Calculated properties

formula, symmetry, case, functional, remark, result, expt.
AlAsO4, P21, -, SevenNet-l3i5 (machine-learned potential), -, formation energy from the elements -1.97 eV/atom, AlAsO4 (P3121): formation enthalpy = -1431.1 kJ/mol (298.15 K)
kesterite Cu2ZnSnSe4, I-4, "Zr substituting for Sn, 1 in 5", HSE, doubtful: it includes the strain energy of another functional's geometry, substitution energy -2.23 eV, -
Zr2Sb, I4/mmm, "(100) slab, 6.1 Å slab", HSE, -, calculated band gap Eg 0.00 eV, -
Co2Al3, R-3m, -, r²SCAN, -, atomic volume 12.9 Å³ per atom, -
Na2AgCl3, C2/m, -, N12, -, shear modulus (VRH average) 12.63 GPa; Hill-averaged Young's modulus 33.46 GPa; Hill-averaged Poisson ratio 0.325; longitudinal acoustic velocity (polycrystalline average) 3.824 km s⁻¹; aggregate shear-wave velocity VS 1.949 km s⁻¹; Debye temperature derived from elastic moduli 233.2 K, -
delafossite LaCuO2, -, "substitutional Ge on the Cu site, 1 out of 8", DD-RSH-CAM, -, calculated widest gap in the density of states around EF 1.931 eV; calculated ε(lowest unoccupied) − ε(highest occupied) 1.931 eV; net spin magnetization integrated over the cell 1 Bohr magnetons; largest atomic spin magnetic moment 0.118 Bohr magnetons, -
PtAgCu2, I4/mmm, "substitutional Ni on the Cu site, 1 out of 16", GGA-PBEsol, -, substitution energy 0.37 eV, -
Ti5Pt5Ge3Si2, R3m, "Au substituting for Pt (site 2 of 5), 20% Au", r2SCAN+D3(BJ), -, net spin magnetization integrated over the cell 1 Bohr magnetons; largest atomic spin magnetic moment 0.778 Bohr magnetons, -
LiGaSi, F-43m, "(110) surface, 22.6 Å film", DFT-LDA, -, surface formation energy 1.12 J m-2, -
Ca2Au3InAl4, P-4m2, "substitutional Hg on the In site, 1 out of 4", WC, doubtful: it includes the strain energy of another functional's geometry, substitution energy -0.54 eV, -
Sc2C3N6, C2/m, "neutral O in an interstitial position, 33-atom supercell", r²SCAN, -, displacement d_max of the most displaced host atom 0.358 Å, -
KTe3O6F, R-3, "substitutional Sr on the K site, 1 out of 4", HSE, -, calculated widest gap in the density of states around EF 4.226 eV; calculated ε(lowest unoccupied) − ε(highest occupied) 0.000 eV, -
alpha-Ti2O3, -, "(11-20) slab, 10.1 Å slab", GGA-PBEsol, -, surface formation energy 1.44 J m-2, -
Sr2Ca2Pt2Pd, R3m, -, HSE, -, atomic volume 26.7 Å³ per atom, -
Pb4SnTe5, I4/mmm, "(001) slab, 16.0 Å slab", r²SCAN, -, EA 3.65 eV, -
Cr2RhN, P-6m2, "neutral Cr antisite on the Rh site, 36-atom simulation cell, with respect to the elemental phases", SevenNet-0 (machine-learned potential), -, formation enthalpy 0.23 eV, -